Calculated properties

With HSE06, we obtain for Hf2FeLiO6 (No. 146) (remark: doubtful: two programs disagree under PBEsol) a lattice constant c of 13.96 Å.

Calculations on Al7P2As3Sb2 (No. 160) (under biaxial strain of +3% in the (10-10) plane) with r²SCAN yield a lattice constant c of 72.14 Å, a density of 3.418 g/cm³, a mean distance to the nearest neighbour of 2.488 Å, a shortest distance from P to its first shell of neighbours of 2.421 Å, a longest distance from P to its first shell of neighbours of 2.499 Å and a strain normal to the (10-10) plane of -1.744 %.